Crystal & System & Theory & Remark & Theoretical intrinsic coercivity from the steepest slope of the polarization-reversal path, forward [MV/cm] & Homogeneous-switching coercive field from the path's steepest slope, backward [MV/cm] \\
\hline
Sn-doped polar orthorhombic ZrO2 (Pca2₁) with Sn on 18.8% of cation sites & zero external stress, single Zr26Sn6O64 SQS cell, concerted ferroelectric switching by O migration across the cation layers via Pbcm & LDA & the same calculation in r2SCAN+rVV10 missed its lab check; real films switch at far lower fields & 13.6 & 13.7 \\
polar Pca2₁ phase of ZrO2 with 3.12 cat.% Sr and compensating vacancies on 1.56% of O sites & uniform cation-plane-crossing switching path through Pbcm (oxygen crosses), (001) film, ε_biax = -1%, one quasirandom Zr31SrO63 cell & LDA & the same calculation in r2SCAN+rVV10 missed its lab check; real films switch at far lower fields & 16.0 & 16.0 \\
Ga,Ta-codoped polar orthorhombic ZrO2 (Pca2₁) with 6.25% Ga and 6.25% Ta on the cation sites & zero external stress, single Zr28Ga2Ta2O64 SQS cell, concerted ferroelectric switching via tetragonal geometry & r2SCAN+rVV10 & this method missed its lab check; real films switch at far lower fields & 6.0 & 7.2 \\
Hf0.5Zr0.5O2 in the polar orthorhombic Pca2_1 structure with La replacing 3.12% and Ga replacing 3.12% of the cations, charge-balanced by vacancies on 1.56% of the O sites & zero external stress, single Hf15Zr15LaGaO63 SQS cell, concerted ferroelectric switching by O migration across the cation layers via Pbcm & LDA & the same calculation in r2SCAN+rVV10 missed its lab check; real films switch at far lower fields & 16.4 & 16.4 \\
polar orthorhombic (Pca21) Hf0.5Zr0.5O2 with Sn on 6.25% of the cation sites and uncompensated vacancies on 3.12% of the O sites & stress-free, one quasi-random Hf15Zr15Sn2O62 cell, uniform polarization reversal with oxygen crossing the cation planes, through Pbcm & r2SCAN+rVV10 & this method missed its lab check; real films switch at far lower fields & 13.7 & 13.6 \\
Ti-doped polar orthorhombic HfO2 (Pca2₁) with Ti on 6.25% of cation sites & (001) thin film, in-plane biaxial strain -1%, one Hf30Ti2O64 quasirandom supercell, homogeneous ferroelectric switching along the polar/spacer layer-exchange path & LDA & the same calculation in r2SCAN+rVV10 missed its lab check; real films switch at far lower fields & 19.3 & 19.3 \\
Ti-doped polar orthorhombic Hf0.5Zr0.5O2 (Pca2₁) with Ti on 6.25% of cation sites & (111) epitaxial film, biaxial strain of -1%, alloy modelled by one Hf15Zr15Ti2O64 SQS, spatially uniform switching via a tetragonal structure & r²SCAN & the same calculation in r2SCAN+rVV10 missed its lab check; real films switch at far lower fields & 12.0 & 11.0 \\
polar orthorhombic (Pca21) HfO2 with 25% Zr on the cation sites, the dopants filling adjacent cation planes in turn, normal to the b axis & zero stress, Hf24Zr8O64 supercell, homogeneous switching with the polar and spacer layers exchanging roles & r²SCAN & the same calculation in r2SCAN+rVV10 missed its lab check; another path to the same state is lower; real films switch at far lower fields & 15.5 & 15.5 \\
wurtzite ZnO with Mg on 50% of the cation sites & (0001) film at 0% biaxial strain, one quasi-random Zn24Mg24O48 cell, uniform polarization reversal through the layered hexagonal structure & r²SCAN & the same calculation in r2SCAN+rVV10 missed its lab check; real films switch at far lower fields & 22.3 & 22.4 \\
AlN (wurtzite), Sc content 41.7% of cation sites & (0001) film with εxx = εyy = -2% in the film plane, one Al28Sc20N48 SQS supercell, all dipoles reversed together via the layered hexagonal structure & GGA-PBEsol & the same calculation in r2SCAN+rVV10 missed its lab check; real films switch at far lower fields & 22.9 & 23.1 \\
wurtzite ZnO with uncompensated vacancies on 2.08% of the O sites & stress-free, Zn48O47 cell, uniform polarization reversal through the layered hexagonal structure & GGA-PBEsol & the same calculation in r2SCAN+rVV10 missed its lab check; real films switch at far lower fields & 19.5 & 20.5 \\
Al0.83Sc0.17N (wurtzite), La content 12.5% of cation sites & unstressed, one Al34Sc8La6N48 SQS, uniform polarity inversion across the flat-layer hexagonal state & r²SCAN & the same calculation in r2SCAN+rVV10 missed its lab check; real films switch at far lower fields & 26.2 & 32.1 \\
polar orthorhombic (Pca21) ZrO2 with Cr on 12.5% of the cation sites and compensating vacancies on 3.12% of the O sites & stress-free, one quasi-random Zr28Cr4O62 cell, uniform polarization reversal with oxygen crossing the cation planes, through Pbcm & r2SCAN+rVV10 & this method missed its lab check; includes an atom's hop to another site; real films switch at far lower fields & 19.7 & 21.6 \\
polar orthorhombic (Pca21) Hf0.5Zr0.5O2 with Ge on 9.38% of the cation sites & stress-free, one quasi-random Zr15Hf14Ge3O64 cell, uniform polarization reversal with oxygen crossing the cation planes, through Pbcm & r²SCAN & the same calculation in r2SCAN+rVV10 missed its lab check; real films switch at far lower fields & 20.3 & 20.5 \\
Ce-doped HfO2 in the polar Pca2₁ phase, 12.5% of cation sites, with the dopants aggregated on neighbouring sites & zero stress, Hf28Ce4O64 supercell, homogeneous switching with the polar and spacer layers exchanging roles & r²SCAN & the same calculation in r2SCAN+rVV10 missed its lab check; another path to the same state is lower; real films switch at far lower fields & 12.8 & 10.0 \\
HfO2 in the polar orthorhombic Pca2_1 structure with Al replacing 6.25% and Sc replacing 6.25% of the cations, charge-balanced by vacancies on 3.12% of the O sites & stress-free, one SQS (Hf28Al2Sc2O62), homogeneous switching, polar layers become spacers and spacers become polar & r²SCAN & the same calculation in r2SCAN+rVV10 missed its lab check; real films switch at far lower fields & 12.9 & 5.4 \\
polar Pca2₁ phase of ZrO2 with 3.12 cat.% Ca and compensating vacancies on 1.56% of O sites & uniform cation-plane-crossing switching path through Pbcm (oxygen crosses), (001) film, ε_biax = -1%, one quasirandom Zr31CaO63 cell & r²SCAN & the same calculation in r2SCAN+rVV10 missed its lab check; real films switch at far lower fields & 15.7 & 15.6 \\
AlN (wurtzite), Lu content 33.3% of cation sites & (0001) film with εxx = εyy = +3% in the film plane, one Al32Lu16N48 SQS supercell, all dipoles reversed together via the layered hexagonal structure & r2SCAN+rVV10 & this method missed its lab check; real films switch at far lower fields & 16.9 & 16.9 \\
HfO2 in the polar orthorhombic Pca2_1 structure with Al replacing 6.25% and Ce replacing 3.12% of the cations, charge-balanced by vacancies on 1.56% of the O sites & zero external stress, single Hf29Al2CeO63 SQS cell, concerted ferroelectric switching by O migration across the cation layers via Pbcm & r2SCAN+rVV10 & this method missed its lab check; includes an atom's hop to another site; real films switch at far lower fields & 16.3 & 16.3 \\
Sc,Nb-codoped polar orthorhombic HfO2 (Pca2₁) with 3.12% Sc and 3.12% Nb on the cation sites & zero external stress, single Hf30ScNbO64 SQS cell, concerted ferroelectric switching via tetragonal geometry & r²SCAN & the same calculation in r2SCAN+rVV10 missed its lab check; real films switch at far lower fields & 17.8 & 16.7 \\
polar orthorhombic (Pca21) HfO2 & (001) film, -1% biaxial strain, homogeneous switching via Pbcm with O crossing the cation planes & LDA & the same calculation in r2SCAN+rVV10 missed its lab check; real films switch at far lower fields & 19.1 & 19.2 \\
wurtzite AlN co-doped with Zn (8.33% of cation sites) and Ta (4.17% of cation sites) & unstressed, one Al42Zn4Ta2N48 SQS, uniform polarity inversion across the flat-layer hexagonal state & LDA & the same calculation in r2SCAN+rVV10 missed its lab check; real films switch at far lower fields & 23.9 & 24.2 \\
polar Pca2₁ phase of HfO2 with 3.12 cat.% Mg and compensating vacancies on 1.56% of O sites & (111) thin film, in-plane biaxial strain 0%, one Hf31MgO63 quasirandom supercell, homogeneous ferroelectric switching along the polar/spacer layer-exchange path & r²SCAN & the same calculation in r2SCAN+rVV10 missed its lab check; another path to the same state is lower; real films switch at far lower fields & 13.3 & 9.8 \\
polar Pca2₁ phase of HfO2 with 6.25 cat.% Fe and compensating vacancies on 1.56% of O sites & zero external stress, single Hf30Fe2O63 SQS cell, concerted ferroelectric switching by O migration across the cation layers via Pbcm & LDA & the same calculation in r2SCAN+rVV10 missed its lab check; real films switch at far lower fields & 16.4 & 16.1 \\